Simulation summary

β-Si3N4(0001) with 6.0 NH2 and 6.0 NH per nm², surface N atom (bonded to 2 H and Si, and to Ga of the adsorbate; donating an H bond to N; level with the adsorbate-free surface's top heavy atom) beside the adsorbed product of the step N-GaMe2* + NH3 → N-GaMe(NH2)* + CH4 (earlier: GaMe3 binds at N-H and loses Me as CH4), coverage 0.67 per nm² | r2SCAN+rVV10 (remark: the product may have lower forms) | bond length N-H 1.02 Å | bond length N-Si 1.78 Å | bond length N-Ga (to the adsorbate) 2.07 Å | hydrogen-bond length from H to its acceptor (donated to N) 1.99 Å